Within r2SCAN+rVV10, the etch step (*O)2SiF2 + CH3F(g) → (*O)SiF3 + *OCH3 (CH3F breaking the Si-O back bond; once the site has reacted with 1 HF) on α-cristobalite SiO2(101) surface with 4.9 single silanols/nm² (simulation box with 1.63 nm² in-plane area) (remark: charges from the smooth valence density) is found to have a Bader charge of the reacting Si atom at the transition state of 3.29 e, a Bader charge of the reacting O atom at the transition state of -1.50 e, a Bader charge of the reacting C atom at the transition state of 0.02 e and a Bader charge of the reacting F atom at the transition state of -0.77 e.